First-principles data

1. In2Cu4MnTi (#123): r²SCAN field gradient Vzz (Ti) -1.19 ×10²¹ V/m², field gradient's asymmetry (Ti) 0.00, quadrupole coupling size (Ti) 7.09 MHz, highest NQR line (Ti) 1.52 MHz, field gradient Vzz (Mn) 0.35 ×10²¹ V/m², field gradient's asymmetry (Mn) 0.00
2. CaHf4Pd5 (P4/mmm): r²SCAN field gradient Vzz (Ca) -2.96 ×10²¹ V/m², field gradient's asymmetry (Ca) 0.00, quadrupole coupling size (Ca) 2.92 MHz, highest NQR line (Ca) 0.626 MHz
3. MnSb2O6 (#12): r²SCAN+U field gradient Vzz (Mn) -0.91 ×10²¹ V/m², field gradient's asymmetry (Mn) 0.04, quadrupole coupling size (Mn) 7.28 MHz, highest NQR line (Mn) 2.18 MHz
4. GdPoAt (#59): r²SCAN+rVV10 field gradient Vzz (Gd) 4.08 ×10²¹ V/m², field gradient's asymmetry (Gd) 0.22, quadrupole coupling size (Gd) 125 MHz, highest NQR line (Gd) 63.1 MHz, field gradient Vzz (Po) 5.06 ×10²¹ V/m², field gradient's asymmetry (Po) 1